Simulation summary

Crystal & Case & Method & Remark & Result \\
\hline
non-crystalline In-Zn oxide of metal composition In:Zn = 1:5 & O atom (bonded to 2 In and 2 Zn at 1.97 to 2.25 Å), pristine structure from quench run 5 & r2SCAN with semicore states & such values missed their lab check; a learned potential made the glass & quadrupole coupling C_Q of ¹⁷O 0.90 MHz \\
non-crystalline In-Zn oxide of metal composition In:Zn = 2:1 & O atom (bonded to 3 In and 1 Zn; 3.43 Å from the defect) at an O vacancy holding two H (charge +2; as one H on metal and a hydroxyl; the missing O was bonded to 3 In and 1 Zn; nearest metals In at 2.1 Å, In at 2.1 Å, In at 2.6 Å, Zn at 2.9 Å and In at 3.2 Å) & DFT-r2SCAN & such values missed their lab check; a learned potential made the glass & quadrupole coupling C_Q of ¹⁷O 2.91 MHz; field-gradient asymmetry η 0.28 \\
amorphous 3:2:1 indium-gallium-zinc oxide & O atom (bonded to 1 In, 1 Ga and 1 Zn; 3.98 Å from the defect) at an O vacancy holding two H (charge 0; as two H on metals; the missing O was bonded to 2 In, 1 Ga and 1 Zn; nearest metals Zn at 1.7 Å, Ga at 2.0 Å, In at 2.8 Å, In at 2.8 Å and In at 3.2 Å) & HSE06 on r2SCAN geometries & such values missed their lab check; a learned potential made the glass; includes a lasting rearrangement of the glass & quadrupole coupling C_Q of ¹⁷O 5.67 MHz \\
non-crystalline In-Ga oxide of metal composition In:Ga = 1:2 & O atom (bonded to 2 In and 2 Ga at 1.90 to 2.29 Å), pristine structure from quench run 3 & LAK on r2SCAN geometries & such values missed their lab check; a learned potential made the glass; the sign means little, as η is near 1 & quadrupole coupling C_Q of ¹⁷O -2.59 MHz \\
non-crystalline In-Ga oxide of metal composition In:Ga = 2:1 & O atom (bonded to 2 In and 1 Ga; 2.55 Å from the defect) at an O vacancy holding two H (charge 0; as two H on metals; the missing O was bonded to 1 In and 2 Ga; nearest metals Ga at 1.9 Å, Ga at 2.0 Å, In at 2.5 Å, In at 3.1 Å and In at 3.3 Å) & LAK on r2SCAN geometries & such values missed their lab check; a learned potential made the glass & quadrupole coupling C_Q of ¹⁷O 4.29 MHz \\
amorphous In-Ga oxide (In:Ga = 1:1) & O atom (bonded to 1 In and 2 Ga; 2.65 Å from the defect) at interstitial H (charge +1; as a hydroxyl; nearest metals In at 2.5 Å, Ga at 2.5 Å, Ga at 2.7 Å, Ga at 3.1 Å and Ga at 3.1 Å) & LAK on r2SCAN geometries & such values missed their lab check; a learned potential made the glass; includes a lasting rearrangement of the glass & quadrupole coupling C_Q of ¹⁷O 4.55 MHz \\
amorphous 2:3:1 indium-gallium-zinc oxide & O atom (bonded to 3 Ga; 2.50 Å from the defect) at an O vacancy holding one H (charge +1; as H on metal; the missing O was bonded to 2 Ga and 1 Zn; nearest metals Ga at 1.7 Å, Zn at 2.2 Å, Ga at 2.2 Å, Zn at 2.8 Å and Ga at 3.2 Å) & DFT-r2SCAN & such values missed their lab check; a learned potential made the glass; includes a lasting rearrangement of the glass & quadrupole coupling C_Q of ¹⁷O 6.26 MHz; field-gradient asymmetry η 0.28 \\
amorphous In-Zn oxide (In:Zn = 5:1) & O atom (bonded to 4 In; 3.35 Å from the defect) at interstitial H (charge -1; as a hydroxyl; nearest metals Zn at 2.5 Å, In at 2.6 Å, In at 2.9 Å, In at 2.9 Å and In at 3.0 Å) & LAK on r2SCAN geometries & such values missed their lab check; a learned potential made the glass; it may ionize in a larger cell; metals trap two of the electrons, and in HSE06 such forms are almost never as stable as charge +1 & quadrupole coupling C_Q of ¹⁷O -1.71 MHz \\